the reaction SiHCl3* → SiCl3* + H* on Si-terminated MnP-type RhSi(011) (axes b < a < c) precovered with 10.1 F per nm², 1.58 nm² cell; RPBE//rev-vdW-DF2 (remark: the layer has a lower arrangement that the search missed; the surface itself rearranges; counts from the reactant's rearranged layer; the top may be too high, as its layer is in a higher form than the reactant's; may include a further rebuilding of the surface; it binds differently on the clean surface); ΔΔE_TS (covered − clean, each vs. gas phase) 1.44 eV
reaction H2* → 2 H* on Al-terminated γ-TiAl(110) precovered with 11.0 Cl per nm², periodic surface cell of 1.37 square nanometres; r2SCAN+rVV10//rev-vdW-DF2 (remark: the same calculation in rev-vdW-DF2 missed its lab check on clean surfaces' barriers; the layer has a lower arrangement that the search missed; the barrier may be too high, as the path starts above the reactants' lowest state; the surface itself rearranges; counts from the reactant's rearranged layer; the top may be too high, as its layer is in a higher form than the reactant's; may include a further rebuilding of the surface; the layer is metastable; the saddle is mainly another motion than the bond's breaking; the slab's lower magnetic state isn't used; it binds differently on the clean surface); ΔΔE_TS (covered − clean, each vs. gas phase) 0.71 eV
reaction RuO(EtCp)* → Ru(EtCp)* + O* on Ru(10-15) precovered with 11.8 O per nm², periodic surface cell of 1.35 square nanometres; optB88-vdW//rev-vdW-DF2 (remark: the same calculation in rev-vdW-DF2 missed its lab check on clean surfaces' barriers; the layer rearranges into a higher form than its reference, and a lower one may exist; the search may have missed a lower arrangement of the layer; it binds differently on the clean surface); ΔΔE_TS (covered − clean, each vs. gas phase) 3.20 eV
the reaction CH3OH* → CH3* + OH* on Mo(110) precovered with 4.5 N(CH3)2 per nm², 1.12 nm² cell; r2SCAN+rVV10//rev-vdW-DF2 (remark: the same calculation in rev-vdW-DF2 missed its lab check on clean surfaces' barriers; the layer rearranges into a higher form than its reference, and a lower one may exist; only an estimate, as no saddle converged; it binds differently on the clean surface); ΔΔE_TS (covered − clean, each vs. gas phase) 0.16 eV
the reaction Rh(hfac)(CO)2* → Rh(CF3C(O)CC(CF3)O)(CO)2* + H* on Rh(211) precovered with 5.6 NH per nm², 1.78 nm² cell, hfac: hexafluoroacetylacetonate; optB88-vdW//rev-vdW-DF2 (remark: the same calculation in rev-vdW-DF2 missed its lab check on clean surfaces' barriers; it binds differently on the clean surface); ΔΔE_TS (covered − clean, each vs. gas phase) 1.27 eV
dissociation of adsorbed Ir(CH₂CHCH₂)(CO)₃ into adsorbed Ir(CH₂CHCH)(CO)₃ and H on CH₂CHCH₂-precovered Ir(211) (2.2 CH₂CHCH₂ per nm²), periodic surface cell of 1.82 square nanometres; r2SCAN+rVV10//rev-vdW-DF2 (remark: the same calculation in rev-vdW-DF2 missed its lab check on clean surfaces' barriers; it binds differently on the clean surface); ΔΔE_TS (covered − clean, each vs. gas phase) 0.33 eV
reaction SiH₃CH₃* → SiH₂CH₃* + H* on Si-terminated CoSi₂(111) precovered with 4.0 (Cp) per nm², periodic surface cell of 1.49 square nanometres; r2SCAN+rVV10//rev-vdW-DF2 (remark: the same calculation in rev-vdW-DF2 missed its lab check on clean surfaces' barriers; the layer has a lower arrangement that the search missed; the barrier may be too high, as the path starts above the reactants' lowest state; the saddle is mainly another motion than the bond's breaking; the clean surface's cell may differ in width; it binds differently on the clean surface); ΔΔE_TS (covered − clean, each vs. gas phase) 0.93 eV
reaction Si2H6* → 2 SiH3* on Ru/Si-terminated CsCl-type RuSi(110) precovered with 14.4 Si per nm², periodic surface cell of 0.97 square nanometres; optB88-vdW//rev-vdW-DF2 (remark: the same calculation in rev-vdW-DF2 missed its lab check on clean surfaces' barriers; the surface itself rearranges; it binds differently on the clean surface); ΔΔE_TS (covered − clean, each vs. gas phase) 2.49 eV
elementary step Al(C₂H₅)₃* → Al(C₂H₅)₂* + C₂H₅* over the Al termination of Al₃Ta(110) in the presence of preadsorbed iodine (5.0 atoms/nm²), periodic surface cell of 1.4 square nanometres; rev-vdW-DF2 (remark: this method missed its lab check on clean surfaces' barriers; the saddle has no imaginary mode on a rigid slab; it binds differently on the clean surface; the clean surface's value is doubtful); ΔΔE_TS (covered − clean, each vs. gas phase) 0.77 eV
elementary step SiH₂Cl₂* → SiH₂Cl* + Cl* on the Si termination of NbSi₂(101̄2) at 16.3 nm⁻² F precoverage, periodic surface cell of 1.53 square nanometres; r2SCAN+rVV10//rev-vdW-DF2 (remark: the same calculation in rev-vdW-DF2 missed its lab check on clean surfaces' barriers; the layer has a lower arrangement that the search missed; the barrier may be far too high, as the path may not begin at the reactant's lowest pose; the surface itself rearranges; counts from the reactant's rearranged layer; the top may be too high, as its layer is in a higher form than the reactant's; may include a further rebuilding of the surface; it binds differently on the clean surface); ΔΔE_TS (covered − clean, each vs. gas phase) 6.27 eV
RhCl₃* → RhCl₂* + Cl* on Al/Rh-terminated RhAl(110) with 7.9 preadsorbed CH₃ per nm², periodic surface cell of 1.01 square nanometres; rev-vdW-DF2 (remark: this method missed its lab check on clean surfaces' barriers); ΔΔE_TS (covered − clean, each vs. gas phase) 3.05 eV
the reaction Al(CH3)2Cl* → Al(CH3)Cl* + CH3* on Al/Sc-terminated Al3Sc(111) precovered with 16.4 Al per nm², 1.16 nm² cell; optB88-vdW//rev-vdW-DF2 (remark: the same calculation in rev-vdW-DF2 missed its lab check on clean surfaces' barriers; the saddle has no imaginary mode on a rigid slab; the surface itself rearranges; it binds differently on the clean surface); ΔΔE_TS (covered − clean, each vs. gas phase) -0.32 eV
reaction SiCl* → Cl* + Si* on Si-terminated NiSi2(111) precovered with 15.6 Si per nm², periodic surface cell of 1.15 square nanometres; rev-vdW-DF2 (remark: this method missed its lab check on clean surfaces' barriers; the barrier may be too high, as the path starts above the reactants' lowest state); ΔΔE_TS (covered − clean, each vs. gas phase) 0.84 eV
SiH₂Cl₂* → SiH₂Cl* + Cl* on Ni/Si-terminated NiSi(111) with 8.6 preadsorbed CO per nm², periodic surface cell of 1.16 square nanometres; optB88-vdW//rev-vdW-DF2 (remark: the same calculation in rev-vdW-DF2 missed its lab check on clean surfaces' barriers; the barrier may be too high, as the path starts above the reactants' lowest state; the layer rearranges into a higher form than its reference, and a lower one may exist; the clean surface's value is doubtful; it binds differently on the clean surface); ΔΔE_TS (covered − clean, each vs. gas phase) 2.80 eV
reaction Si2Cl6* → 2 SiCl3* on Si-terminated IrSi(011) (axes b < a < c) precovered with 19.1 Ir per nm², periodic surface cell of 1.57 square nanometres; rev-vdW-DF2 (remark: this method missed its lab check on clean surfaces' barriers; DFT didn't follow the whole path; the saddle is mainly another motion than the bond's breaking; it binds differently on the clean surface; the clean surface's value is doubtful); ΔΔE_TS (covered − clean, each vs. gas phase) -0.40 eV
the reaction Al(CH3)2Cl* → Al(CH3)2* + Cl* on Al-terminated RuAl(100) precovered with 6.5 CH3 per nm², 1.07 nm² cell; optB88-vdW//rev-vdW-DF2 (remark: the same calculation in rev-vdW-DF2 missed its lab check on clean surfaces' barriers; the saddle has no imaginary mode on a rigid slab; the layer rearranges into a higher form than its reference, and a lower one may exist; it binds differently on the clean surface); ΔΔE_TS (covered − clean, each vs. gas phase) 1.87 eV
reaction Si3H8* → SiH3SiH2* + SiH3* on Si-terminated tetragonal MoSi2(112) precovered with 3.6 (Cp) per nm², periodic surface cell of 1.65 square nanometres; r2SCAN+rVV10//rev-vdW-DF2 (remark: the same calculation in rev-vdW-DF2 missed its lab check on clean surfaces' barriers; the barrier may be too high, as the path starts above the reactants' lowest state; the layer rearranges into a higher form than its reference, and a lower one may exist; the search may have missed a lower arrangement of the layer; the clean surface's cell may differ in width); ΔΔE_TS (covered − clean, each vs. gas phase) 1.31 eV
reaction SiH₃N(CH₃)₂* → N(CH₃)₂* + SiH₃* on Co/Si-terminated CoSi(100) precovered with 2.6 acac per nm², 1.56 nm² cell, acac: acetylacetonate; r2SCAN+rVV10//rev-vdW-DF2 (remark: the same calculation in rev-vdW-DF2 missed its lab check on clean surfaces' barriers; the energy of spin polarization is rev-vdW-DF2's; only an estimate, as no saddle converged; the slab's lower magnetic state isn't used; it binds differently on the clean surface; the clean surface's cell may differ in width); ΔΔE_TS (covered − clean, each vs. gas phase) 2.29 eV
the reaction C2H5* → CH3CH* + H* on Al-terminated Al3Ti(110) precovered with 10.7 C per nm², 1.4 nm² cell; rev-vdW-DF2 (remark: this method missed its lab check on clean surfaces' barriers; the layer has a lower arrangement that the search missed; the barrier may be too high, as the path starts above the reactants' lowest state; the surface itself rearranges; counts from the reactant's rearranged layer; the top may be too high, as its layer is in a higher form than the reactant's; may include a further rebuilding of the surface); ΔΔE_TS (covered − clean, each vs. gas phase) -0.16 eV
surface reaction of adsorbed Si₂H₆ with adsorbed Cl, giving adsorbed SiH₃SiH₂ and HCl, on Si-terminated tetragonal WSi₂(112) carrying 8.0 pre-adsorbed Cl per nm², periodic surface cell of 1.24 square nanometres; r2SCAN+rVV10//rev-vdW-DF2 (remark: the same calculation in rev-vdW-DF2 missed its lab check on clean surfaces' barriers; the layer has a lower arrangement that the search missed; the barrier may be too high, as the path starts above the reactants' lowest state; the surface itself rearranges; the layer rearranges into a higher form than its reference, and a lower one may exist; may include a further rebuilding of the surface); ΔΔE_TS (covered − clean, each vs. gas phase) 1.80 eV
the reaction Si3H8* + Cl* → SiH3SiH2SiH2* + HCl* on Si-terminated Mo3Si(110) precovered with 8.9 Cl per nm², 1.35 nm² cell; optB88-vdW//rev-vdW-DF2 (remark: the same calculation in rev-vdW-DF2 missed its lab check on clean surfaces' barriers; the barrier may be too high, as the path starts above the reactants' lowest state; the layer rearranges into a higher form than its reference, and a lower one may exist; it binds differently on the clean surface); ΔΔE_TS (covered − clean, each vs. gas phase) 5.32 eV
reaction AlI3* → AlI2* + I* on Al-terminated θ-CuAl2(001) precovered with 2.2 Me-amd per nm², 1.83 nm² cell, Me-amd: N,N'-dimethylacetamidinate; r2SCAN+rVV10//rev-vdW-DF2 (remark: the same calculation in rev-vdW-DF2 missed its lab check on clean surfaces' barriers; the layer has a lower arrangement that the search missed; the layer rearranges into a higher form than its reference, and a lower one may exist; the clean surface's value is doubtful; the clean surface's cell may differ in width); ΔΔE_TS (covered − clean, each vs. gas phase) -0.26 eV
elementary step Si₂H₆* → SiH₃SiH₂* + H* on the Si termination of TaSi₂(101̄2) at 6.5 nm⁻² I precoverage, periodic surface cell of 1.53 square nanometres; r2SCAN+rVV10//rev-vdW-DF2 (remark: the same calculation in rev-vdW-DF2 missed its lab check on clean surfaces' barriers; the surface itself rearranges; the layer rearranges into a higher form than its reference, and a lower one may exist; the search may have missed a lower arrangement of the layer; it binds differently on the clean surface; the clean surface's value is doubtful); ΔΔE_TS (covered − clean, each vs. gas phase) 2.29 eV
reaction Ti(N(CH3)2)3(Cp)* → Ti(N(CH3)2)2(Cp)* + N(CH3)2* on Si-terminated C54-TiSi2(111) precovered with 13.2 H per nm², periodic surface cell of 1.82 square nanometres; rev-vdW-DF2 (remark: this method missed its lab check on clean surfaces' barriers; the surface itself rearranges; counts from the reactant's rearranged layer; the top may be too high, as its layer is in a higher form than the reactant's; the search may have missed a lower arrangement of the layer; may include a further rebuilding of the surface; it binds differently on the clean surface); ΔΔE_TS (covered − clean, each vs. gas phase) 0.85 eV
reaction Si3H8* → SiH3SiH2* + SiH3* on Si-terminated PtSi(011) (axes b < a < c) precovered with 5.1 F per nm², periodic surface cell of 1.58 square nanometres; rev-vdW-DF2 (remark: this method missed its lab check on clean surfaces' barriers; the barrier may be too high, as the path starts above the reactants' lowest state; the surface itself rearranges; the layer rearranges into a higher form than its reference, and a lower one may exist; the clean surface was searched harder than the layer); ΔΔE_TS (covered − clean, each vs. gas phase) 2.82 eV
step Al(CH₃)₂Cl* → Al(CH₃)₂* + Cl* on EtCp-precovered NiAl(110) (Al/Ni termination, 3.0 EtCp nm⁻²), periodic surface cell of 1.64 square nanometres; optB88-vdW//rev-vdW-DF2 (remark: the same calculation in rev-vdW-DF2 missed its lab check on clean surfaces' barriers; getting through the layer probably has a higher barrier; it binds differently on the clean surface; the clean surface's cell may differ in width); ΔΔE_TS (covered − clean, each vs. gas phase) 1.11 eV